DFT results

When the reaction HfCl4 → HfCl3* + Cl* at a full inhibitor layer of octylphosphonic acid (bound by OctPO3H2 → PC8H18O3* + ½ H2; 5.4 per nm²), less one molecule per cell, on bare Cu(111) (1.48 nm² cell) is calculated with r2SCAN+rVV10 (remark: not checked against measurements; the inhibitors move aside, over an unknown barrier; the reference layer relaxed to a lower form), the energy change of reaction from isolated reactants to adsorbed products is -0.94 eV.
We ran transition-state theory on HSE06-D3(BJ)//r2SCAN+rVV10 on the reaction Ru(tmm)(CO)3 → Ru(tmm)(CO)2* + CO (Ru(tmm)(CO)3 = tricarbonyl(trimethylenemethane)ruthenium) at a full inhibitor layer of aniline (bound by aniline + OH* → C6H6N* + H2O; 3.6 per nm²) on wurtzite-structure (B4) CoO(0001) with 5.7 bridging OH per nm², standing in for the native oxide of cobalt (1.40 nm² cell, gas at 10 Pa) (remark: not checked against measurements; from a constrained structure, not a true saddle; with estimated vibrations) and found that its log10 of the surface reaction rate constant relative to the adsorbed state, k in s⁻¹, T = 250 °C is -11.8.